Calculated properties

Within r2SCAN meta-GGA, a H interstitial adjacent to a C vacancy in 4H-SiC (C k-site, spin moment 1 μB at q = +2, 0 μB at q = +1, not the ground-state structure at q = +2 but a metastable one) (remark: one charge is never the lowest (negative U); such values missed their lab check) is found to have an emission width at 0 K (electron capture at charge +2) of 0.43 eV.